Compound & Method & Energy of formation [eV per atom] \\
\hline
D022 WNi3 & r2SCAN & -0.04 \\